Computed values

Task: estimate the rVV10 result for FeMn2 (P-3m1) (remark: doubtful).
Answer: mean atomic volume 11 Å³ per atom

Q: What does GFN1-xTB (tight binding) give for W4Se7Te (Cm) (+1.6% uniaxial strain along [010])?
A: The mean atomic volume is 19 Å³ per atom.